Computed values

| compound | system | method | remark | mean W 4f XPS binding-energy shift (initial-state approximation, referenced to the mean line position inside the electrode) [eV] | min. initial-state W 4f BE shift vs. the mean BE inside the electrode [eV] | maximum initial-state contribution to the W 4f binding-energy shift, measured from the mean line inside the electrode [eV] |
|---|---|---|---|---|---|---|
| W(110)/a-HfO2/W(110) stack with 6.2 extra O atoms per nm² | model's 7 W atoms bonded to seven W and two O in the electrode in a stack | PBEsol on r²SCAN geometries | atoms' shifts narrowly missed their lab check; one small model of the interface; the stack has a lower, rebuilt form | 0.42 | 0.27 | 0.68 |